rev-vdW-DF2 gives the reaction MoO2(CH3)Br* + H* → MoO2Br* + CH4* on the Mo(110) surface (remark: this method puts whole depositions too far uphill) a reaction energy (each species adsorbed separately) of 0.53 eV.

optB88-vdW//rev-vdW-DF2 predicts that the reaction CH2C(CH2)CHO* + O* → CH2C(CH2)CO* + OH* on the Ru(10-11) surface (remark: not checked against measurements) has a reaction energy (each species adsorbed separately) of 0.44 eV.

HSE06-D3(BJ)//r²SCAN+rVV10 gives the reaction [C7H17NO2Si]H* + MoCl5 → [C7H17NO2Si]MoCl4* + HCl at a full inhibitor layer of (3-aminopropyl)triethoxysilane (bound by APTES + H* → SiC7H18NO2* + C2H6O; 1.4 per nm²), less one molecule per cell, on amorphous SiO2 with 4.1 OH/nm² (1.45 nm² supercell) (remark: not checked against measurements; one patch of a glass that a learned potential made; the slab has a lower form) a reaction energy (from the separated reactants to the adsorbed products) of -0.64 eV.